1. Cl₇Li₃Pb₂ in Cmc2₁: r2SCAN+rVV10 distance between the nearest lithium and chlorine atoms 2.31 Å, distance between the nearest lead and chlorine atoms 2.79 Å